{"formula": "MgO", "sg": "Fm-3m", "case": "Pd on Mg's site, charge 0, spin 1, about Oh symmetry, nucleus: Pd with 6 O at 2.20 Å, part of the defect and with the most spin", "xc": "DD-PBE0 on HSE06 geometries", "remark": "transition-metal guests' couplings missed their lab check; the orbital term is left out, and may be large", "axial ¹⁰⁵Pd hyperfine coupling b (A∥ = a + 2b) [MHz]": 0.00}